Simulation summary

GLLB-SC gives SiSn [P3m1] (-2.25% biaxial strain in the (0001) plane) an effective mass of electrons of 0.30 m_0.

r²SCAN gives Pb3Sn2Se5 [I4/mmm] a cell parameter a of 4.326 Å, a unit-cell edge length c of 30.59 Å, a calculated density of 7.272 g/cm^3 and a mean nearest-neighbor separation of 3.024 Å.

GGA-PBEsol gives Ti3RuCoCu [I4/mmm] (I4/mmm order with 80% unlike pairs) a magnetization M of 0.08 μB per atom.

HSE gives CdHg3Zn3Te7 [R3m] (+2.4% biaxial strain in the (0001) plane) a calculated smallest direct gap of 0.726 eV.

PET-OMat-S (machine-learned potential) gives Hf2CoIr2NiAl2 [P-4m2] a C44 of 76.99 GPa, a ν_H of 0.374, a longitudinal wave velocity of the polycrystalline aggregate of 4.495 km/s, a v_t (polycrystal) of 2.015 km/s and a Θ_D (elastic) of 274.1 K.

PET-MAD-S 1.6 (machine-learned potential) gives ScRu2Sb2 [I4/mmm] a volume per atom of 20.5 Å³ per atom.

GGA-PBEsol gives Cu3Sb4 [C2/m] (at 7.5 GPa) a volume per atom of 18.6 Å³ per atom.

r²SCAN predicts that PdNiRu₂Si₂ [P4/mmm, tetragonal] has a C33 of 337.4 GPa, a C44 of 98.91 GPa, a ν_H of 0.316, a longitudinal wave velocity of the polycrystalline aggregate of 6.076 km/s, a v_t (polycrystal) of 3.153 km/s and a Θ_D (elastic) of 450.2 K.